{"formula": "Mg/diamond (100)", "xc": "r2SCAN with HSE06 band edges", "remark": "this method failed its lab check", "φBn [eV]": 4.32, "φBp [eV]": 0.98, "lab value": "Mg on C (diamond): Schottky barrier for holes = 0.94 eV ((001) face, hydrogen-terminated surface, I-V)"}
{"formula": "GaN/a-Al₀.₅Ti₀.₅O₁.₅N₀.₁₇ interface", "xc": "dielectric-dependent PBE0", "remark": "a learned potential made the glass", "calculated band-gap energy of the gate insulator [eV]": 4.871}
{"formula": "BL PbBi₂Se₄", "xc": "r2SCAN+rVV10", "normal traction–separation stiffness [GPa/nm]": 35.1, "tangential interface stiffness (Kt) [GPa/nm]": 17.7, "van der Waals gap (nucleus to nucleus) [angstrom]": 2.775}
{"formula": "vertical PtTe₂/W₀.₂₅Mo₀.₇₅S₂ heterostructure of monolayers", "xc": "r2SCAN+rVV10", "Eb [meV Å⁻²]": 16.03, "van der Waals gap [angstrom]": 3.566, "interface dipole (ID) [eV]": -0.108}
{"formula": "NbSi₂/SiGe (110)", "xc": "r²SCAN", "interfacial energy per unit area (γ_int) [J/m²]": 1.43}
{"formula": "monoclinic Gd₃BiO₃ (20-1) deposited on cubic CaF₂ (111)", "xc": "r2SCAN+rVV10 with HSE06 band edges", "remark": "4f levels left out", "valence band step from CaF₂ to Gd₃BiO₃ [eV]": 8.42, "conduction band step from CaF₂ to Gd₃BiO₃ [eV]": -0.46}
{"formula": "NiSi₂/3C-SiC (110)", "xc": "r2SCAN with HSE06 band edges", "remark": "this method failed its lab check", "φBn [eV]": 0.36, "φBp [eV]": 1.86, "lab value": "NiSi2 on SiC (6H): Schottky barrier for electrons = 0.4 eV (300 K, n-type, I-V)"}
{"formula": "TaSi2 on InGaAs2(001)", "xc": "r²SCAN", "interfacial energy per unit area (γ_int) [J/m²]": 1.44}
{"formula": "VPt₃/AlP (001)", "xc": "r²SCAN", "interfacial energy per unit area (γ_int) [J/m²]": 0.13}
{"formula": "InBi/Ge (110)", "xc": "r²SCAN", "interfacial energy per unit area (γ_int) [J/m²]": 0.56}
{"formula": "tetragonal Mo₃B₂ (100)/trigonal BaZnO₂ (01-12) interface", "xc": "r2SCAN+rVV10", "minimum interfacial distance [angstrom]": 1.94, "dipole-induced potential shift at the interface [eV]": 0.98}
{"formula": "film of crystalline Ti₃Al on a-Al₂O₃", "xc": "r²SCAN", "remark": "a learned potential made the glass; this method failed its lab check", "effective workfunction Φ_eff [eV]": 3.697}